r2SCAN+rVV10 run on free-standing (111) slab of monoclinic (P21/c) HfO₂ with 5 cation layers, with 3 adsorbed HCl per face in a 49 Å² surface unit cell (remark: not checked against measurements; sensitive to the arrangement of H) finished: avg. bond length (cation layer no. 1 from the higher-vacuum-level surface) = 2.169 Å, avg. bond length (cation layer no. 2 from the higher-vacuum-level surface) = 2.122 Å, avg. bond length (cation layer no. 3 from the higher-vacuum-level surface) = 2.124 Å, avg. bond length (cation layer no. 4 from the higher-vacuum-level surface) = 2.125 Å, avg. bond length (cation layer no. 5 from the higher-vacuum-level surface) = 2.183 Å
r2SCAN+rVV10 run on a free-standing (001) film of 7 cation layers cut from α-PbO2-type (Pbcn) TiO2, indexed on a 4.5 × 5.5 × 4.9 Å cell, bare (remark: not checked against measurements) finished: mean cation–anion bond length in cation layer 1 (numbered from the surface, average of the two faces) = 1.877 Å, mean cation–anion bond length in cation layer 2 (numbered from the surface, average of the two faces) = 1.937 Å, mean cation–anion bond length in cation layer 3 (numbered from the surface, average of the two faces) = 1.938 Å, mean cation–anion bond length in cation layer 4 (numbered from the surface, average of the two faces) = 1.942 Å
r2SCAN+rVV10 run on a free-standing (-101) film of 16 cation layers cut from monoclinic (P21/c) Hf0.5Zr0.5O2, Hf and Zr in alternate planes, bare (remark: not checked against measurements) finished: mean cation–anion bond length in cation layer 1 (numbered from the surface, average of the two faces) = 2.064 Å, mean cation–anion bond length in cation layer 2 (numbered from the surface, average of the two faces) = 2.131 Å, mean cation–anion bond length in cation layer 3 (numbered from the surface, average of the two faces) = 2.139 Å, mean cation–anion bond length in cation layer 4 (numbered from the surface, average of the two faces) = 2.135 Å, mean cation–anion bond length in cation layer 5 (numbered from the surface, average of the two faces) = 2.135 Å, mean cation–anion bond length in cation layer 6 (numbered from the surface, average of the two faces) = 2.135 Å
r2SCAN+rVV10 run on a free-standing (001) film of 12 cation layers cut from polar orthorhombic (Pca21) ZrO2, polar axis c, with 2 H2O taken up on each face and 1 × (H⁺ taken off on the positive face and H⁺ added on the negative face) per 27 Å² cell (remark: not checked against measurements) finished: bond length averaged over cation layer 1 counting inward from the face toward which the polarization points = 2.147 Å, bond length averaged over cation layer 2 counting inward from the face toward which the polarization points = 2.150 Å, bond length averaged over cation layer 3 counting inward from the face toward which the polarization points = 2.149 Å, bond length averaged over cation layer 4 counting inward from the face toward which the polarization points = 2.149 Å, bond length averaged over cation layer 5 counting inward from the face toward which the polarization points = 2.149 Å, bond length averaged over cation layer 6 counting inward from the face toward which the polarization points = 2.149 Å
r2SCAN+rVV10 run on (110) slab in vacuum with 10 cation layers cleaved from bulk rock-salt MgO (space group Fm-3m), 2×2 cell, with 2 × (O replaced by 2 F) on each face per 50 Å² cell (remark: not checked against measurements) finished: mean cation–anion bond length in cation layer 1 (numbered from the surface, average of the two faces) = 1.993 Å, mean cation–anion bond length in cation layer 2 (numbered from the surface, average of the two faces) = 2.054 Å, mean cation–anion bond length in cation layer 3 (numbered from the surface, average of the two faces) = 2.099 Å, mean cation–anion bond length in cation layer 4 (numbered from the surface, average of the two faces) = 2.091 Å, mean cation–anion bond length in cation layer 5 (numbered from the surface, average of the two faces) = 2.094 Å
r2SCAN+rVV10 run on substrate-free film of 7 cation layers cut parallel to (001) from crystalline SnO₂ of the α-PbO₂ structure type (Pbcn), hkl relative to a 4.7 Å × 5.7 Å × 5.2 Å cell, unpassivated (remark: not checked against measurements) finished: mean cation–anion bond length in cation layer 1 (numbered from the surface, average of the two faces) = 2.042 Å, mean cation–anion bond length in cation layer 2 (numbered from the surface, average of the two faces) = 2.059 Å, mean cation–anion bond length in cation layer 3 (numbered from the surface, average of the two faces) = 2.065 Å, mean cation–anion bond length in cation layer 4 (numbered from the surface, average of the two faces) = 2.063 Å
r2SCAN+rVV10 run on free-standing (110) film of 10 cation layers cut from zinc blende (F-43m) GaN, hkl relative to a 4.5 Å × 4.5 Å × 4.5 Å cell, unpassivated (remark: not checked against measurements) finished: mean cation–anion bond length in cation layer 1 (numbered from the surface, average of the two faces) = 1.868 Å, mean cation–anion bond length in cation layer 2 (numbered from the surface, average of the two faces) = 1.949 Å, mean cation–anion bond length in cation layer 3 (numbered from the surface, average of the two faces) = 1.954 Å, mean cation–anion bond length in cation layer 4 (numbered from the surface, average of the two faces) = 1.948 Å, mean cation–anion bond length in cation layer 5 (numbered from the surface, average of the two faces) = 1.948 Å
r2SCAN+rVV10 run on substrate-free film of 8 cation layers cut parallel to (100) from crystalline GeO₂ of the α-PbO₂ structure type (Pbcn), hkl relative to a 4.3 Å × 5.3 Å × 4.8 Å cell, unpassivated (remark: not checked against measurements) finished: mean cation–anion bond length in cation layer 1 (numbered from the surface, average of the two faces) = 1.836 Å, mean cation–anion bond length in cation layer 2 (numbered from the surface, average of the two faces) = 1.885 Å, mean cation–anion bond length in cation layer 3 (numbered from the surface, average of the two faces) = 1.891 Å, mean cation–anion bond length in cation layer 4 (numbered from the surface, average of the two faces) = 1.890 Å